| Formula | System | Theory | Remark | Result |
|---|---|---|---|---|
| reaction [Ce(C₂O₄)(H₂O)₇]⁺ + C₂O₄²⁻ ⇌ [Ce(C₂O₄)₂(H₂O)₄]⁻ + 3 H₂O in aqueous solution | ligand, in any protonation state: oxalate | ωB97M-V/SMD//B3LYP-D4 with no outer waters | this method missed its lab check; the method's mean absolute error on like measurements is 9.3 log units | log10 of the stability constant at 25 °C 10.5; ΔG° of reaction at 25 °C -60.0 kJ/mol |
| complexation equilibrium [Mn(C₂O₄)(H₂O)₄](aq) + C₂O₄²⁻(aq) ⇌ [Mn(C₂O₄)₂(H₂O)₂]²⁻(aq) + 2 H₂O | ligand, in any protonation state: oxalate | LC-ωPBE-D3(BJ)/SMD//B3LYP-D4 with no outer waters | the same calculation in ωB97M-V/SMD missed its lab check; the method's mean absolute error on like measurements is 10.4 log units | log10 of the stability constant at 25 °C 8.9 |
| the aqueous equilibrium [Ce(H2O)9]⁴⁺ + NO3⁻ ⇌ [Ce(NO3)(H2O)8]³⁺ + H2O | ligand, in any protonation state: nitrate | PBE0-D3(BJ)/SMD//B3LYP-D4 with no outer waters | the same calculation in ωB97M-V/SMD missed its lab check; the method's mean absolute error on like measurements is 10.0 log units | log10 of the stability constant at 25 °C 2.9 |
| binding of C₆H₅O₇³⁻ to [Mn(H₂O)₆]³⁺ in water to give [Mn(C₆H₅O₇)(H₂O)₃] and 3 H₂O | ligand, in any protonation state: citrate | PBE0-D3(BJ)/SMD//B3LYP-D4 with 12 explicit outer waters | the same calculation in ωB97M-V/SMD missed its lab check; the method's mean absolute error on like measurements is 3.3 log units | log10 of the stability constant at 25 °C 23.9 |
| aqueous equilibrium [Ce(H2O)9]⁴⁺ + SO4²⁻ ⇌ [Ce(SO4)(H2O)7]²⁺ + 2 H2O | ligand, in any protonation state: sulfate | r²SCAN-D4/SMD//B3LYP-D4 with 12 explicit outer waters | the same calculation in ωB97M-V/SMD missed its lab check; the method's mean absolute error on like measurements is 2.9 log units | log10 of the stability constant at 25 °C 8.8 |
| complex formation equilibrium C₃H₄N₂ + [Pt(C₃H₄N₂)(H₂O)₃]²⁺ ⇌ [Pt(C₃H₄N₂)₂(H₂O)₂]²⁺ + H₂O in aqueous medium | ligand, in any protonation state: pyrazole | ωB97M-V/C-PCM//B3LYP-D4 with no outer waters | the same calculation in ωB97M-V/SMD missed its lab check | log10 of the stability constant at 25 °C 14.2 |
| complex formation equilibrium C₃H₄N₂ + [Ru(C₃H₄N₂)(H₂O)₅]²⁺ ⇌ [Ru(C₃H₄N₂)₂(H₂O)₄]²⁺ + H₂O in aqueous medium | ligand, in any protonation state: pyrazole | ωB97M-V/SMD//B3LYP-D4 with no outer waters | this method missed its lab check; the method's mean absolute error on like measurements is 9.3 log units | log10 of the stability constant at 25 °C 8.2; ΔG° of reaction at 25 °C -46.7 kJ/mol |
| aqueous equilibrium [Co(C2H4NO2)2(H2O)2] + C2H4NO2⁻ ⇌ [Co(C2H4NO2)3]⁻ + 2 H2O | ligand, in any protonation state: glycinate | ωB97M-V/SMD//B3LYP-D4 with no outer waters | this method missed its lab check; the method's mean absolute error on like measurements is 9.3 log units | log10 of the stability constant at 25 °C 9.4; ΔG° of reaction at 25 °C -53.5 kJ/mol |